First-principles data

Mn2Ti3S8 in C2/m | r2SCAN | electron m* (∥ b): 0.42 m0 | effective mass of electrons at an angle of 7° to the crystallographic c axis: 1.1 m0 | conduction-band effective mass 7° off the bc-plane normal: 8.2 m0
BaPa2F11 in Ibam | r2SCAN | average Bader charge of Ba: 1.79 e | average Bader charge of Pa: 3.15 e | average Bader charge of F: -0.74 e